First-principles data

Calculations on the (11-20) surface of MgZnO2 (space group R-3m) (4.6 Å film) with rigid-ion Morse (force field) yield a surface formation energy of 2.01 J/m2.
With PBEsol, we obtain for the (11-20) surface of ZrBeSi (space group P63/mmc) (3.7 Å film) a calculated bandgap of 0.00 eV.
Calculations on Ru substituting for Co (site 5 of 6) in MnFeCo6 (space group Pmm2) (1 in 24) with PBE (remark: doubtful) yield a substitution energy E_sub of 0.08 eV.
Calculations on Bi substituting for Sn in SnGeTe2 (space group Pmn21) (25% Bi) with LDA yield a density of states within about 0.4 eV of the Fermi energy of 0.215 states/eV per atom.
Calculations on In4SbP3 (space group P-43m, cubic) with revPBE+D3(BJ) yield a K0 of 59 GPa.
Calculations on a neutral V_{Se} center (site 1 of 2) in γ-InSe (space group R3m, rhombohedral) (28-atom cell, Se-rich growth conditions) with PBE+D3 (remark: doubtful: it includes the strain energy of another functional's geometry) yield a formation enthalpy of 2.17 eV.
Calculations on a neutral Sn-on-Se antisite (site 3 of 4) in a sheet of Sn2GeS2Se4 (27-atom cell) with LDA yield an EA of 5.13 eV.
With LDA, we obtain for a Sb_{Sn} center (4-fold site) in Sn2Si3C2Ge3 (space group Cm, monoclinic) (1 out of 6) a density of states within about 0.4 eV of the Fermi energy of 0.214 states/eV per atom.
Calculations on LiNaH2 (space group P4/mmm, tetragonal) with PW91 yield an energy relative to the composition-weighted average of LiH and NaH in their Fm-3m forms of 68.65 meV atom⁻¹.
With PBEsol, we obtain for a neutral Zr_{Ti} center in TiZrSr2O6 (space group I4/m, tetragonal) (supercell of 40 atoms) a mean outward displacement of first-shell atoms from the defect site of 0.085 Å and a largest displacement of a host atom of 0.156 Å.
Calculations on Al2NiCo (space group P21, monoclinic) with PBE yield an enthalpy of formation of -0.51 eV per atom.
Calculations on CoCu (space group P63/mmc) with RPBE yield a magnetization M of 0.75 Bohr magnetons per atom.